Calculated properties

[r2SCAN meta-GGA] orthorhombic Ba3GaAlSi2 (Imm2, no. 44): Fermi-level DOS projected onto Ba 5d orbitals (per eV per Ba atom) = 0.52, Fermi-level DOS projected onto Ga 4s orbitals (per eV per Ga atom) = 0.028, Fermi-level DOS projected onto Ga 4p orbitals (per eV per Ga atom) = 0.25, Fermi-level DOS projected onto Al 3p orbitals (per eV per Al atom) = 0.23, Fermi-level DOS projected onto Si 3p orbitals (per eV per Si atom) = 0.15
[r2SCAN meta-GGA] AgMo6Se8 Chevrel phase: Fermi-level DOS projected onto Ag 4d orbitals (per eV per Ag atom) = 0.078, Fermi-level DOS projected onto Mo 4d orbitals (per eV per Mo atom) = 1.04, Fermi-level DOS projected onto Se 4p orbitals (per eV per Se atom) = 0.42
[r2SCAN meta-GGA] monoclinic ScCo3As2 (C2/m, no. 12): Fermi-level DOS projected onto Sc 3d orbitals (per eV per Sc atom) = 0.43, Fermi-level DOS projected onto Co 3d orbitals (per eV per Co atom) = 0.80, Fermi-level DOS projected onto As 4s orbitals (per eV per As atom) = 0.018, Fermi-level DOS projected onto As 4p orbitals (per eV per As atom) = 0.18
[r2SCAN meta-GGA] tetragonal VFe2Pd9 (P4/mmm, no. 123): Fermi-level DOS projected onto V 3d orbitals (per eV per V atom) = 1.40, Fermi-level DOS projected onto Fe 3d orbitals (per eV per Fe atom) = 0.30, Fermi-level DOS projected onto Pd 4d orbitals (per eV per Pd atom) = 0.46